Compound  Space group  Method  Remark  Highest zone-center phonon frequency [cm-1]
TlSe-type KInS2  I4/mcm  PET-OMAD-S (machine-learned potential)  without LO-TO splitting  333